When CrKAs2O7 [C2] is calculated with GGA-PBE, the conduction-band effective mass is 0.72 m₀.
When SnHfCa2O6 [Amm2] is calculated with GGA-PBEsol, the conduction-band effective mass is 0.38 m₀.
We ran mBJ on GeSiO4 [P2] (-0.5% uniaxial strain along [001]) and found that its conduction-band effective mass is 0.63 m₀.
When SnCdO2 [P4/nmm] (at 2 GPa) is calculated with DFT-LDA, the conduction-band effective mass is 0.58 m₀.
When LuYSi2O7 [C2/m] is calculated with revTPSS, the conduction-band effective mass is 0.47 m₀.
When Cd2InAl3O8 [Cm] (+4.5% biaxial strain in the (001) plane) is calculated with GGA-PBEsol, the conduction-band effective mass is 0.24 m₀.
When Al12As9SbP2 [Pm] (+2.4% biaxial strain in the (010) plane) is calculated with GGA-PBEsol (remark: doubtful), the conduction-band effective mass is 0.33 m₀.
When SiO2 [Ima2] (+1.5% biaxial strain in the (001) plane) is calculated with r²SCAN, the conduction-band effective mass is 0.60 m₀. Experiment gives SiO2 (amorphous) an electron mass of 0.5 m_e (film, tunnelling effective mass, thermally grown thin oxide, Fowler-Nordheim tunnelling).
When ZrGeO4 [I-4m2] is calculated with GGA-PBEsol, the conduction-band effective mass is 0.61 m₀.
We ran GGA-PBEsol on Cs2PNO6 [Pm] (+2% biaxial strain in the (100) plane, other dimensions held) and found that its conduction-band effective mass is 1.00 m₀.
We ran GGA-PBE on SbNi2AlO6 [R3] (+2% biaxial strain in the (0001) plane) and found that its conduction-band effective mass is 0.35 m₀.
We ran MS2 on Al5C3N [P63/mmc] (+2% uniaxial strain along [0001], other dimensions held) and found that its conduction-band effective mass is 0.35 m₀.
We ran GFN1-xTB (tight binding) on 24R-SiC [R3m] (-0.75% uniaxial strain along [11-20]) (remark: doubtful) and found that its conduction-band effective mass is 0.59 m₀. In the lab, unstrained SiC (α, P63mc) shows an electron mass of 0.6 m_e (averaged effective mass).
We ran GGA-PBE on AlScGaInO6 [R3] (+3% uniaxial strain along [0001], other dimensions held) and found that its conduction-band effective mass is 0.33 m₀.
When Mo3WS4Se4 [P3m1] (-1% biaxial strain in the (0001) plane) is calculated with GFN1-xTB (tight binding) (remark: doubtful: it relaxed to a cell whose proportions differ from the given one's by over 8%), the conduction-band effective mass is 0.90 m₀.
We ran mBJ on Cu7InO4 [C2/m] (+3.6% biaxial strain in the (001) plane) (remark: doubtful) and found that its conduction-band effective mass is 0.57 m₀.
We ran r²SCAN on KLaTi2O6 [P4/mmm] and found that its conduction-band effective mass is 0.64 m₀.
When Pb2ScSbO6 [Imm2] (-2.4% biaxial strain in the (100) plane, other dimensions held) is calculated with DFT-LDA, the conduction-band effective mass is 0.31 m₀.
When B5N2Sb2As [C2] is calculated with GGA-PBEsol, the conduction-band effective mass is 0.27 m₀.
We ran DFT-LDA on Al3InO6 [R3] and found that its conduction-band effective mass is 0.37 m₀.
We ran GGA-PBEsol on SnMg2GeN4 [Pc] (+1% biaxial strain in the (001) plane) and found that its conduction-band effective mass is 0.20 m₀.
When Ge4SnSiN8 [R3m] (+0.5% biaxial strain in the (0001) plane) is calculated with GGA-PBEsol, the conduction-band effective mass is 0.43 m₀.
We ran GGA-PBE on Zr3Si5C8 [P3m1] and found that its conduction-band effective mass is 0.88 m₀.
We ran r²SCAN on Au2ZnHfS4 [I-42m] and found that its conduction-band effective mass is 0.45 m₀.
We ran GGA-PBE on TiZrBa2O6 [P4/mmm] and found that its conduction-band effective mass is 0.64 m₀.
When In2AlGa3N6 [P31m] is calculated with DFT-LDA, the conduction-band effective mass is 0.15 m₀.
When natroxalate (NaCO2) is calculated with DFT-LDA, the conduction-band effective mass is 2.87 m₀.
When ZrMnO3 [R-3] is calculated with GGA-PBEsol (remark: doubtful), the conduction-band effective mass is 2.38 m₀.
We ran GGA-PBEsol on SnGeSi2O8 [Pmmm] (+1% biaxial strain in the (001) plane) and found that its conduction-band effective mass is 0.29 m₀.
We ran GGA-PBE on GaTaO4 [Cmc21] and found that its conduction-band effective mass is 0.67 m₀.
We ran GLLB-SC on CdMgHF3 [Cmcm] (+0.5% biaxial strain in the (001) plane) (remark: doubtful) and found that its conduction-band effective mass is 1.25 m₀.
When AlBN2 [P3m1] (+3% biaxial strain in the (0001) plane, other dimensions held) is calculated with GLLB-SC, the conduction-band effective mass is 0.57 m₀.